Calculations on Hf3AlO (space group Cmcm) with r2SCAN, from the optical spectrum yield a plasma energy of the free electrons of 3.72 eV.